First-principles data

DFT-HSE06 run on Cu2AgAsS4 (#31) finished: volume = 19.8 Å³ per atom